{"compound": "TiMoGe2Si2", "space_group": "C2", "method": "PET-OMAD-S (machine-learned potential)", "energy of formation [eV/atom]": -0.47}
{"compound": "AgNiSn2", "space_group": "P-3m1", "system": "(10-10) surface, 10.8 Å film", "method": "WC", "remark": "doubtful: the k-mesh, or the interpolation on it, may be too coarse", "density of states within about 0.2 eV of the Fermi level [states/eV per atom]": 0.638}
{"compound": "YMoSe3", "space_group": "P3m1", "method": "PBE+rVV10L", "density of states within about 0.2 eV of the Fermi level [states/eV per atom]": 0.482, "spin polarisation near the Fermi level [%]": 3.86, "largest spin moment on one atom [μB]": 1.076}
{"compound": "(100)-oriented Mg3Zn2O5 surface", "space_group": "C2/m", "system": "4.4 Å film", "method": "PBE+D3", "theoretical band gap [eV]": 0.00}
{"compound": "CsCl-type CsBr", "space_group": "Pm-3m", "system": "(110) surface, 9.0 Å film", "method": "GGA-PBEsol", "surface energy [J/m2]": 0.15}
{"compound": "(010)-oriented Li2LuBiS4 surface", "space_group": "C2/m", "system": "3.8 Å film", "method": "GGA-PBEsol", "surface energy [J/m2]": 0.53}
{"compound": "(010)-oriented ZrTa2C3 surface", "space_group": "Pmmn", "system": "4.6 Å film", "method": "rev-vdW-DF2", "theoretical band gap [eV]": 0.00}
{"compound": "(010)-oriented ferroelectric NaNO2 surface", "system": "8.1 Å film", "method": "MS2", "electron affinity [eV]": 4.28}
{"compound": "(101)-oriented Zr2Al surface", "space_group": "I4/mcm", "system": "4.2 Å film", "method": "GGA-PBE", "work function [eV]": 3.84}
{"compound": "Sn4S5TeSe2", "space_group": "Cm", "method": "GGA-PBE", "density [g/cm³]": 4.764, "mean distance to the nearest neighbour [Å]": 2.658, "lattice constant a [Å]": 13.15, "lattice constant b [Å]": 7.694, "lattice constant c [Å]": 7.656, "β of the conventional cell [°]": 124.0}
{"compound": "Zn4SiGe3N8", "space_group": "P1", "method": "PBE+D3(BJ)", "remark": "doubtful: it includes the strain energy of another functional's geometry", "energy of mixing from ZnGeN2 and ZnSiN2 in the P21/c structure [meV/atom]": 4.451}
{"compound": "ZrTaAlC", "space_group": "P-3m1", "system": "neutral Al vacancy, 32-atom cell", "method": "GGA-PBEsol", "density of states within about 0.4 eV of the Fermi level [states/eV per atom]": 0.444}
{"compound": "(010)-oriented Hf2NiCu surface", "space_group": "Amm2", "system": "9.7 Å film", "method": "optB88-vdW", "remark": "doubtful: it includes the strain energy of another functional's geometry", "surface energy [J/m2]": 2.00}
{"compound": "rock-salt NbC", "space_group": "Fm-3m", "system": "(001) surface, 11.1 Å film", "method": "DFT-LDA", "work function [eV]": 4.03, "lab value": "NbC (Fm-3m): work function 4.02 eV (298 K)"}
{"compound": "NbMoAl10", "space_group": "R-3", "method": "SCAN", "remark": "doubtful: it includes the strain energy of another functional's geometry", "energy of formation [eV/atom]": -0.28}
{"compound": "BaSrZrGeO6", "space_group": "F-43m", "system": "La dopant on a Ba site, 1 in 4", "method": "GGA-PBEsol", "substitution energy [eV]": 0.94}
{"compound": "zinc-blende InAs", "space_group": "F-43m", "system": "Pb substituting for In, 1 in 16", "method": "GGA-PBE", "remark": "doubtful: it includes the strain energy of another functional's geometry", "substitution energy [eV]": 1.07}
{"compound": "α-Si3N4", "space_group": "P31c", "system": "S dopant on a N site (site 4 of 4), 1 in 16", "method": "rev-vdW-DF2", "remark": "doubtful: it includes the strain energy of another functional's geometry", "substitution energy [eV]": 4.66}
{"compound": "IrRhO4", "space_group": "Cmmm", "method": "GGA-PBE", "Poisson's ratio (Hill average)": 0.324, "longitudinal speed of sound in a polycrystal [km/s]": 6.453, "transverse speed of sound in a polycrystal [km/s]": 3.296, "elastic Debye temperature [K]": 497.1}
{"compound": "Sn3Ge3Si4", "space_group": "Cm", "system": "neutral Sn vacancy (next to 4 Ge), 30-atom cell, from the pure elements", "method": "GGA-PBEsol", "remark": "doubtful", "defect formation energy [eV]": 1.47}
{"compound": "BN", "space_group": "P-6m2", "system": "Ge dopant on a B site (site 1 of 2), 1 in 18", "method": "rev-vdW-DF2", "net spin moment of the cell [μB]": 1, "largest spin moment on one atom [μB]": 0.323}
{"compound": "TaTi2Ge2Si4", "space_group": "P2", "method": "optB88-vdW", "volume [Å³/atom]": 15.3}
{"compound": "GaAl2N3", "space_group": "P-3m1", "system": "neutral N self-interstitial, 24-atom cell", "method": "DFT-LDA", "net spin moment of the cell [μB]": 1, "largest spin moment on one atom [μB]": 0.115}
{"compound": "SrNi2Ge2", "space_group": "I4/mmm", "system": "(100) surface, 6.2 Å film", "method": "SevenNet-l3i5 (machine-learned potential)", "surface energy [J/m2]": 0.75}
{"compound": "(110)-oriented L10 NiZn surface", "system": "11.5 Å film", "method": "WC", "theoretical band gap [eV]": 0.00}
{"compound": "rock-salt AgCl", "space_group": "Fm-3m", "system": "(001) surface, 16.9 Å film", "method": "r²SCAN", "electron affinity [eV]": 4.22, "lab value": "AgCl (Fm-3m): electron affinity 3 eV"}
{"compound": "InGaSb2", "space_group": "P3m1", "system": "(11-20) surface, 6.7 Å film", "method": "HSE", "ionization energy [eV]": 5.27}
{"compound": "Li2MgPb", "space_group": "Fm-3m", "system": "neutral Mg vacancy, 32-atom cell", "method": "r²SCAN", "mean outward shift of the defect site's first shell of neighbours [Å]": -0.203, "largest shift of a host atom [Å]": 0.203}
{"compound": "(001)-oriented W2Ag surface", "space_group": "Fmmm", "system": "6.9 Å film", "method": "WC", "work function [eV]": 5.44}
{"compound": "LuGaAl2O6", "space_group": "R3", "method": "DFT-LDA", "mean electron mass [m_e]": 0.38}
{"compound": "(11-20)-oriented AlB3N4 surface", "space_group": "P3m1", "system": "5.4 Å film", "method": "HSE", "electron affinity [eV]": 2.64}
{"compound": "Ba2CaPbNb4O12", "space_group": "I4/mmm", "method": "GGA-PBE", "theoretical band gap [eV]": 0.00}